Within HSE06 on r2SCAN+rVV10 geometries, GaN (wurtzite), Gd content 16.7% of cation sites ((0001) film at -1% biaxial strain, one quasi-random Ga40Gd8N48 cell, lowest unconstrained path found for polarization reversal in 48 formula units) (remark: 4f levels left out) is found to have a calculated band gap Eg (at the transition state) of 2.90 eV. Within RPBE//rev-vdW-DF2, the elementary step NH2NH* → NH2* + NH* on the Mo/N termination of β-Mo2N(001) is found to have an activation energy from the adsorbed reactant of 0.57 eV. Rh2KAs2 in #139 (r2SCAN structure) was studied in PBEsol + Boltzmann transport with a constant mean free path (remark: the same calculation in r2SCAN missed its lab check; so anisotropic that a polycrystal's value can lie far from the mean), where its Hall carrier density at 295 K from the absolute value of the average Hall coefficient equals 0.862 ×10²² cm⁻³ and its ratio of Hall mobility to mean free path (in nm) at 295 K equals 2.98 cm²/(V s). Within ωB97M-V/C-PCM//B3LYP-D4, the aqueous reaction H2O + SiH2(OH)(SiH3) → SiH2(OH)2 + SiH4 (undissociated molecules at 1 mol/L in pure water, no explicit solvent) (remark: checked against only a few measurements) is found to have a change in Gibbs energy on reaction at 25 °C of -123.4 kJ mol⁻¹. One H2 molecule in amorphous InGaZnO4 (at one cell's bottleneck, in a ring of 2 Ga, 1 In, 2 Zn and 5 O atoms, centred 1.55 Å from the nearest atom of the undisturbed glass, closest contact H to O 1.86 Å, at the transition state) was studied in r2SCAN+rVV10 (remark: a learned potential made the glass; bonds of the glass change; for the intact gas, which may also react with the glass), where its q_Bader(molecule) equals -0.02 e, its bond length of the molecule equals 0.757 Å, its max. atomic displ. (host atoms) equals 0.76 Å and its deformation energy of the glass equals 0.75 eV. A sulfur-for-oxygen substitution in cubic In2O3 (charge +1, spin 1/2, about C1 symmetry, nucleus: In with 6 O at 2.16 to 2.23 Å, 3.5 Å from the atom with the most spin) was studied in HSE (remark: this charge is never the stable one; the isotropic part lacks core polarization), where its Fermi contact hyperfine parameter a of ¹¹⁵In equals -53.8 MHz and its axial hyperfine parameter b for indium-115 (with A∥ = a + 2b) equals -1.36 MHz. Within ωB97X-D3(BJ), gaseous Ti(C5Me5)(OMe)3⁻ (doublet, anion of: trimethoxo(pentamethylcyclopentadienyl)titanium) is found to have a min. Ti-C distance (centre to ligand) of 2.359 Å, a longest Ti–C distance from the central atom to a ligand of 2.483 Å, a min. Ti-O distance (centre to ligand) of 1.929 Å, a longest Ti–O distance from the central atom to a ligand of 1.946 Å, a smallest C5Me5-Ti-O angle of 114 degrees and a largest C5Me5-Ti-O angle of 123 degrees. Within RPBE, AlNi in #221 (under a constant hydrostatic pressure of 8 GPa, in tension along [111], other stresses relaxed, stress and strain counted from the hydrostatic state) (remark: past the first instability in r2SCAN) is found to have a σ_true at 30% tensile strain of 24.7 GPa and a σ_true at 32.5% tensile strain of 24.2 GPa. Within LAK on r2SCAN geometries, a Zn atom (bonded to 4 O; 2.32 Å from the defect) at an O vacancy (charge 0; the missing O was bonded to 1 In and 3 Zn; nearest metals In at 1.7 Å, Zn at 2.0 Å, Zn at 2.3 Å, Zn at 2.5 Å and Zn at 3.4 Å) in a-In–Ga–Zn–O with cation ratio In:Ga:Zn = 3:1:2 (remark: such values missed their lab check; a learned potential made the glass; it may ionize in a larger cell) is found to have a C_Q (e²qQ/h) of ⁶⁷Zn of 34.4 MHz. The reaction O-H* + Ru(EtCp)2 → O-Ru(EtCp)* + EtCpH (Ru(EtCp)2 = bis(ethylcyclopentadienyl)ruthenium) at a full inhibitor layer of (dimethylamino)trimethylsilane (bound by SiMe3(NMe2) + H* → SiC3H9* + C2H7N; 2.7 per nm²), less one molecule per cell, on amorphous Al2O3 with 7.2 OH per 100 Å² of surface (1.11 nm² cell, gas at 10 Pa) was studied in transition-state theory on r2SCAN+rVV10 (remark: not checked against measurements; one patch of a glass that a learned potential made; the slab has a lower form; with estimated vibrations), where its Arrhenius activation energy of the gaseous product's desorption step, 250 °C equals 1.28 eV, its log10(ν_des / s⁻¹) of the gaseous product at 250 °C equals 20.2 and its 250 °C desorption rate constant of the gaseous product, as log10(k/s⁻¹) equals 7.8. Within HISS, interstitial O in amorphous In-Ga-Zn oxide (In:Ga:Zn = 1:4:1) (at a site where it rests at charge 0 as a peroxide ion, with O bonded to Ga at 1.92 Å, Ga at 1.95 Å, and O bonded to Zn at 2.07 Å, In at 2.25 Å, Fermi level at the conduction band minimum, against ½O2) (remark: a learned potential made the glass; not checked against measurements, and a related check on crystals missed; one site in one model) is found to have a defect formation energy, q = 0 of 0.53 eV and a defect formation energy, q = -2 of -3.10 eV. Within r2SCAN-D4//ωB97X-D3(BJ), the gas-phase oxidative addition Ru(chd)(CO)2 + H2 → RuH2(chd)(CO)2 (chd: 1,3-cyclohexadiene) (remark: the same calculation in ωB97M-V missed its lab check on transition metals' reaction enthalpies; a species has a lower, rearranged form; the path may end in a higher isomer of the product) is found to have an enthalpy of reaction at 298 K of -50.5 kJ mol⁻¹. Within HSE, N on O's site in amorphous In-Ga-Zn oxide (In:Ga:Zn = 3:2:1) (at an O site originally bonded to Ga at 1.88 Å, Zn at 2.15 Å, In at 2.17 Å, Ga at 2.25 Å) (remark: a learned potential made the glass; not checked against measurements, and a related check on crystals missed; the RPA puts such levels lower in energy; one site in one model) is found to have an Ec − ε(+/-) of 1.20 eV. Within rev-vdW-DF2, Hhfac adsorbed on Ir(211) (Hhfac: hexafluoroacetylacetone (enol)) is found to have a d_min(O–Ir), adsorbate O to surface Ir of 2.08 Å, a d_min(C–Ir), adsorbate C to surface Ir of 2.13 Å, a max. O-C bond length (adsorbate) of 1.36 Å, a largest C-C bond length inside the adsorbate of 1.53 Å and a max. C-F bond length (adsorbate) of 1.37 Å. the dissociation step *Al(CH2CHCH2)I2 → *AlI2 + *CH2CHCH2 on the (110) facet of IrAl terminated by both Al and Ir was studied in harmonic transition-state theory on optB88-vdW//rev-vdW-DF2 (remark: the same calculation in rev-vdW-DF2 missed its lab check on barriers), where its 200 °C forward rate constant, log10(k/s⁻¹) equals 4.1, its 300 °C forward rate constant, log10(k/s⁻¹) equals 5.7, its 400 °C forward rate constant, log10(k/s⁻¹) equals 6.9, its log10(k_rev/s⁻¹) at 300 °C, per site at unit coverages equals 6.1 and its reactive sticking coefficient at 300 °C (log10) equals 0.0. Within B3LYP-D4/C-PCM, HBr-mediated In–O bond scission in the In2O3 model cluster In(OH)2(H2O)-OIn(OH)2(H2O) in water (3 further explicit waters, etchant at 1 mol/L, its parts already together, a path on which the metal first binds the new group) (remark: this method missed its lab check; a structure keeps a stray imaginary mode; the metal has fewer neighbors than in many solids, so may react far more easily than its film; the metal may hold too few waters; ωB97M-V's barriers on metals are below measured ones; forms with a further bridge, which can be much lower, were left out) is found to have a Gibbs energy change at 25 °C on going from the structure at the foot of the ωB97M-V barrier to the one at its top of 28.9 kJ mol⁻¹. Within a collision-limit estimate on PBE0-D3(BJ), the gas-phase reaction [CaH2]2 → 2 CaH2 (remark: not checked against measurements) is found to have an upper-bound log10 k(p→∞) at 200 °C, with k in s⁻¹ of -7.3, an upper-bound log10 k(p→∞) at 300 °C, with k in s⁻¹ of -2.9 and an upper-bound log10 k(p→∞) at 400 °C, with k in s⁻¹ of 0.1. Within r2SCAN + a Boltzmann size-effect model, Pt2Mo-type VNi2 in Immm ((110) top surface, current along [1-10], single crystal with fully diffuse surfaces) (remark: not checked against measurements; its bulk resistivity comes from a calculation that missed its lab check) is found to have a line resistivity at 295 K (5 nm CD, aspect ratio 1) of 23.2 μΩ cm, a line resistivity at 295 K (10 nm CD, aspect ratio 1) of 17.6 μΩ cm and a line resistivity at 295 K (20 nm CD, aspect ratio 1) of 14.8 μΩ cm. Within LAK + Boltzmann transport with a constant mean free path, IrMg3 in #194 (r2SCAN structure) (remark: the same calculation in r2SCAN missed its lab check) is found to have a Hall carrier density at 295 K from the absolute value of the average Hall coefficient of 5.18 ×10²² cm⁻³ and a ratio of Hall mobility to mean free path (in nm) at 295 K of 0.784 cm²/(V s). wurtzite GaN with Ca on 8.33% of the cation sites and Ti on 8.33% of the cation sites ((0001) film at -2% biaxial strain, one quasi-random Ga40Ca4Ti4N48 cell, single domain) was studied in r2SCAN+rVV10 (remark: not checked against measurements), where its elastic constant C11 equals 329 GPa, its elastic constant C12 equals 157 GPa, its elastic constant C13 equals 116 GPa, its elastic constant C33 equals 343 GPa and its elastic constant C44 equals 73 GPa. the reaction Ru(tmm)(CO)3(g) + 6 Al(CH3)3(g) → RuAl6(s) + CH3CCH(g) + 1/2 C2H2(g) + 3 CO(g) + 1/2 H2(g) + 18 CH3(g) (tmm: trimethylenemethane) was studied in rev-vdW-DF2 (remark: this method missed its lab check, putting depositions too far uphill), where its E_elec(products) − E_elec(reactants) equals 35.07 eV, its ΔG at 200 °C with each gas at 1 bar equals 22.87 eV, its ΔG at 300 °C with each gas at 1 bar equals 20.71 eV and its ΔG at 400 °C with each gas at 1 bar equals 18.58 eV. Within r2SCAN+rVV10//rev-vdW-DF2, solid Al(C13H35N3Si3)Cl (C13H35N3Si3 has SMILES C[Si](C)(C)[N-]CCN(CC[N-][Si](C)(C)C)[Si](C)(C)C) (molecular crystal, space group P21/c, 4 formula units per primitive cell) (remark: the same calculation in rev-vdW-DF2 missed its lab check on differences between like compounds) is found to have an electronic sublimation energy (no vibrational corrections) of 133.2 kJ mol⁻¹ and a Δ_subH at 298 K (approximated by static Δ_subE − 2RT) of 128.2 kJ mol⁻¹. the reaction Al(C2H5)Br2* → AlBr2* + C2H5* on Al-terminated γ-TiAl(110) was studied in rev-vdW-DF2, where its aluminum-carbon distance in the activated complex (bond being broken) equals 2.69 Å, its magnitude of the imaginary frequency at the transition state in the rigid-slab approximation equals 39 cm-1, its transition-state net Bader charge of the adsorbate equals -1.44 e and its ZPVE correction to the forward barrier height equals -0.01 eV. The exchange of a host Ir atom with a neighboring Ir vacancy in IrSi in #62 (2.83 Å jump with fractional vector -0.5, 0, 0.09) was studied in PBEsol + a wind-force scattering model (remark: the same calculation in r2SCAN missed its lab check; the crystal distorts easily, so it may depend on the cell; may depend on the cell's size; another atom leaves its site on the way; its sign is often wrong in transition metals), where its electron-wind coefficient K = Z*_wind ρ for current along the jump (negative for a push along the electron flow) equals -321 μΩ cm.